GdCoNi4 [Cmmm] was studied in WC, where its DOS within ~0.4 eV of EF equals 1.222 states/eV per atom, its spin polarization near the Fermi level equals -39.46 % and its maximum local spin moment equals 6.852 Bohr magnetons.

Within DFT (PBEsol), substitutional N on the O site (6-fold site) in barium cuprate [Cmcm] (x_N = 25%) is found to have a DOS within ~0.4 eV of EF of 0.456 states/eV per atom.